Simulation summary

Q: What does r2SCAN meta-GGA give for rhombohedral Sr3CdIrO6 (R-3c)?
A: The one-dimensional r.m.s. amplitude of vibration of strontium atoms at 298 K is 0.078 Å, the one-dimensional r.m.s. amplitude of vibration of cadmium atoms at 298 K is 0.082 Å, the one-dimensional r.m.s. amplitude of vibration of iridium atoms at 298 K is 0.057 Å and the one-dimensional r.m.s. amplitude of vibration of oxygen atoms at 298 K is 0.085 Å.

Q: What does r²SCAN+rVV10 give for orthorhombic BaThBr6 (Pmma)?
A: The one-dimensional r.m.s. amplitude of vibration of barium atoms at 298 K is 0.128 Å, the one-dimensional r.m.s. amplitude of vibration of thorium atoms at 298 K is 0.105 Å and the one-dimensional r.m.s. amplitude of vibration of bromine atoms at 298 K is 0.127 Å.

Task: estimate the r2SCAN meta-GGA result for trigonal ZnGeTeO6 (P312).
Answer: one-dimensional r.m.s. amplitude of vibration of zinc atoms at 298 K 0.087 Å, one-dimensional r.m.s. amplitude of vibration of germanium atoms at 298 K 0.062 Å, one-dimensional r.m.s. amplitude of vibration of tellurium atoms at 298 K 0.056 Å and one-dimensional r.m.s. amplitude of vibration of oxygen atoms at 298 K 0.072 Å

Task: estimate the r²SCAN+rVV10 result for trigonal Pb2CdI6 (P-31m).
Answer: one-dimensional r.m.s. amplitude of vibration of lead atoms at 298 K 0.172 Å, one-dimensional r.m.s. amplitude of vibration of cadmium atoms at 298 K 0.181 Å and one-dimensional r.m.s. amplitude of vibration of iodine atoms at 298 K 0.169 Å

Task: estimate the r2SCAN meta-GGA result for cubic MnInCr4S8 (F-43m).
Answer: one-dimensional r.m.s. amplitude of vibration of manganese atoms at 298 K 0.091 Å, one-dimensional r.m.s. amplitude of vibration of indium atoms at 298 K 0.089 Å, one-dimensional r.m.s. amplitude of vibration of chromium atoms at 298 K 0.081 Å and one-dimensional r.m.s. amplitude of vibration of sulfur atoms at 298 K 0.086 Å

Q: What does r2SCAN meta-GGA give for α-Zn3(BO3)(PO4)?
A: The one-dimensional r.m.s. amplitude of vibration of zinc atoms at 298 K is 0.092 Å, the one-dimensional r.m.s. amplitude of vibration of boron atoms at 298 K is 0.081 Å, the one-dimensional r.m.s. amplitude of vibration of phosphorus atoms at 298 K is 0.074 Å and the one-dimensional r.m.s. amplitude of vibration of oxygen atoms at 298 K is 0.096 Å.

Q: What does r2SCAN meta-GGA give for orthorhombic SrSbF5 (Pbcm)?
A: The one-dimensional r.m.s. amplitude of vibration of strontium atoms at 298 K is 0.101 Å, the one-dimensional r.m.s. amplitude of vibration of antimony atoms at 298 K is 0.104 Å and the one-dimensional r.m.s. amplitude of vibration of fluorine atoms at 298 K is 0.146 Å.

Task: estimate the r²SCAN+U result for monoclinic Y3VO5(OH)3 (P21/m).
Answer: one-dimensional r.m.s. amplitude of vibration of yttrium atoms at 298 K 0.067 Å, one-dimensional r.m.s. amplitude of vibration of vanadium atoms at 298 K 0.062 Å, one-dimensional r.m.s. amplitude of vibration of oxygen atoms at 298 K 0.087 Å and one-dimensional r.m.s. amplitude of vibration of hydrogen atoms at 298 K 0.166 Å

Q: What does r²SCAN+rVV10 give for HfSnS3 (Pnma)?
A: The one-dimensional r.m.s. amplitude of vibration of hafnium atoms at 298 K is 0.099 Å, the one-dimensional r.m.s. amplitude of vibration of tin atoms at 298 K is 0.147 Å and the one-dimensional r.m.s. amplitude of vibration of sulfur atoms at 298 K is 0.106 Å.

Task: estimate the r2SCAN meta-GGA result for cubic Laves phase CaPd2.
Answer: one-dimensional r.m.s. amplitude of vibration of calcium atoms at 298 K 0.107 Å and one-dimensional r.m.s. amplitude of vibration of palladium atoms at 298 K 0.092 Å

Task: estimate the r2SCAN meta-GGA result for YCuOSe (P4/nmm).
Answer: one-dimensional r.m.s. amplitude of vibration of yttrium atoms at 298 K 0.076 Å, one-dimensional r.m.s. amplitude of vibration of copper atoms at 298 K 0.144 Å, one-dimensional r.m.s. amplitude of vibration of oxygen atoms at 298 K 0.080 Å and one-dimensional r.m.s. amplitude of vibration of selenium atoms at 298 K 0.097 Å

Q: What does r²SCAN+rVV10 give for monoclinic Ba3LaS4 (P2/c)?
A: The one-dimensional r.m.s. amplitude of vibration of barium atoms at 298 K is 0.096 Å, the one-dimensional r.m.s. amplitude of vibration of lanthanum atoms at 298 K is 0.090 Å and the one-dimensional r.m.s. amplitude of vibration of sulfur atoms at 298 K is 0.099 Å.